DFT results

Task: estimate the PET-OMAD-S (machine-learned potential) result for Ba5YC6 (space group C2/m) (-1.5% uniaxial deformation along [010]).
Answer: volume per atom 22 Å^3/atom

Q: What does rev-vdW-DF2 give for TaTiVZrS8 (space group P2/m)?
A: The volume per atom is 19 Å^3/atom.

Task: estimate the r²SCAN result for MgHg2Be2Se5 (space group I-4m2).
Answer: volume per atom 23 Å^3/atom

Q: What does vdW-DF3-opt1 give for TaNiGa (space group P-62m)?
A: The volume per atom is 14 Å^3/atom.

Q: What does PBEsol give for CsNaMgPb (space group Ama2)?
A: The volume per atom is 40 Å^3/atom.

Task: estimate the PBEsol result for PdNi2Cd (space group P4/mmm).
Answer: volume per atom 14 Å^3/atom

Q: What does rVV10 give for C3H5Sb3O8 (space group Cmc21)?
A: The volume per atom is 11 Å^3/atom.

Q: What does PET-OMat-S (machine-learned potential) give for TiCoCuZn (space group F-43m)?
A: The volume per atom is 13 Å^3/atom.